First-principles data

## substitutional Pd on the Mo site in freestanding 2H-MoTe2 monolayer
rev-vdW-DF2 results
remark: its spin or shape changed in this method; not checked against measurements
neutral defect formation energy E_f with respect to fcc palladium and bcc molybdenum: 2.14 eV

## Nb on W's site in free-standing monolayer WS2 (2H) under 2% biaxial compression
rev-vdW-DF2 results
remark: depends on the cell's size; a carrier spreads over the cell; a lower bound, as the guest's own compounds aren't counted; not checked against measurements
E^f(q = 0) at the W-rich limit, Nb chemical potential set by bulk bcc Nb: -0.34 eV
E^f(q = 0) at the S-rich limit, Nb chemical potential set by bulk bcc Nb: -2.79 eV

## substitutional In on the Mo site in freestanding 2H-MoS2 monolayer
r2SCAN+rVV10 results
remark: not checked against measurements
formation energy when neutral (from solid In and bcc Mo): 5.13 eV

## substitutional Fe on the W site in freestanding 2H-WSe2 monolayer
DFT-HSE06 results
remark: a hybrid suits the metal reservoir poorly; a lower bound, as the guest's own compounds aren't counted; not checked against measurements
E^f(q = 0) at the W-rich limit, Fe chemical potential set by bulk bcc Fe: 2.67 eV
E^f(q = 0) at the Se-rich limit, Fe chemical potential set by bulk bcc Fe: 0.72 eV

## substitutional defect Nb_Pt in an unsupported 1T-PtSe2 sheet one monolayer thick
DFT-HSE06 results
remark: a hybrid suits the metal reservoir poorly; a lower bound, as the guest's own compounds aren't counted; not checked against measurements
E^f(q = 0) at the Pt-rich limit, Nb chemical potential set by bulk bcc Nb: -0.53 eV
E^f(q = 0) at the Se-rich limit, Nb chemical potential set by bulk bcc Nb: -2.08 eV

## substitutional Ge on the Se site in freestanding 2H-MoSe2 monolayer
DFT-HSE06 results
remark: not checked against measurements
formation energy when neutral (from diamond-structure Ge and solid Se): 3.00 eV

## O2_S in free-standing monolayer 1T-SnS2
DFT-HSE06 results
remark: not checked against measurements
E_form (neutral) relative to the isolated O2 molecule and α-S: -2.02 eV

## vacancy of N beside a vacancy of N in free-standing monolayer h-BN
DFT-HSE06 results
remark: depends on the cell's size; not checked against measurements
formation energy of the neutral defect relative to gas-phase N2: 12.36 eV
defect formation energy in the neutral charge state, B-rich limit: 7.02 eV
defect formation energy in the neutral charge state, N-rich limit: 12.36 eV

## substitutional defect Ge_Sn in an unsupported 1T-SnSe2 sheet one monolayer thick
rev-vdW-DF2 results
remark: a lower bound, as the guest's own compounds aren't counted; not checked against measurements
E_f (q = 0, Sn-rich, μ_Ge = μ(diamond-structure Ge)): 0.77 eV
E_f (q = 0, Se-rich, μ_Ge = μ(diamond-structure Ge)): -0.04 eV

## Re_Ti defect in a free-standing TiS3 monolayer
r2SCAN+rVV10 results
remark: depends on the cell's size; not checked against measurements
formation energy when neutral (from hcp Re and hcp Ti): 3.99 eV